First-principles data

* LaAcSn6 (P4/mmm): DFT (r2SCAN) density of electronic states at ε_F 0.66 per eV per atom
* Na5Ca2Fe3(PO4)6 (P1): r2SCAN+U occupation n_3d per Fe atom 5.6, iron 3d band centre (filled states only, valence band top at zero) -5.80 eV, occupation n_3p per P atom 1.0, phosphorus 3p band centre (filled states only, valence band top at zero) -4.83 eV, occupation n_2p per O atom 5.1, oxygen 2p band centre (filled states only, valence band top at zero) -2.61 eV
* YMg3Ag2 (P6/mmm): DFT (r2SCAN) V_zz(Ag) -2.90 ×10²¹ V/m², η_Q(Ag) 0.00
* K3LiHg2F9 (P-3m1): DFT (r2SCAN) theoretical band gap in the semiconducting spin channel 3.05 eV
* CuScOS (P222_1): DFT (r2SCAN) energy separation ΔE to the next valence band 0.00 eV
* C2H3AgN6O2 (P2_1/c): hybrid DFT (HSE06) theoretical band-gap energy 3.79 eV
* IrZnSn4 (C2/m): DFT (r2SCAN) E_f -0.02 eV per atom
* Ruddlesden-Popper Sr2CoO4: r2SCAN+U colour parameter L* 66, a* value -13, b* (CIELAB color) 13, CIE 1976 a,b chroma 19
* ZnCoP2O7 (P-1): r2SCAN+U slope of E_g versus pressure 16.2 meV/GPa, theoretical band gap volume deformation potential -1.09 eV, theoretical volume deformation potential of the minimum direct band gap -0.54 eV, logarithmic volume derivative of the magnetic moment -0.01, bulk modulus (K) 66.9 GPa
* Ni14RuCu (Amm2): DFT (r2SCAN) E_f 0.06 eV per atom
* TiV3Te8 (R-3m): r2SCAN+rVV10 saturation magnetization 0.15 T, spin polarisation at the Fermi level 53 %
* Na2Ni3O5 (P-1): r2SCAN+U convex hull distance ΔE_hull 11 meV per atom, volumetric mass density 5.24 g/cc